DFT results

compound; symmetry; method; remark; result
Zn2SnSiP4; I-4; DFT-PBEsol; -; n_avg (long-wavelength limit, mean over directions) 3.401
Li4HgN2; R-3m; DFT-PBEsol; -; n_avg (long-wavelength limit, mean over directions) 2.546
Rb2Mg2AsBi; P4mm; DFT-PBEsol; doubtful; n_avg (long-wavelength limit, mean over directions) 3.089
BeInAlSe4; I-4; DFT-PBEsol; -; n_avg (long-wavelength limit, mean over directions) 2.681
RbBiSe2; R-3m; DFT-PBEsol; -; n_avg (long-wavelength limit, mean over directions) 3.046
GaPSSe3; P1; DFT-PBEsol; -; n_avg (long-wavelength limit, mean over directions) 2.732
B5N4P; I-4; DFT-PBEsol; -; "n_avg (long-wavelength limit, mean over directions) 2.416; refractive index difference ne − no -0.012"
LiMgSeI; R3m; DFT-PBEsol; -; "n_avg (long-wavelength limit, mean over directions) 2.015; refractive index difference ne − no -0.034"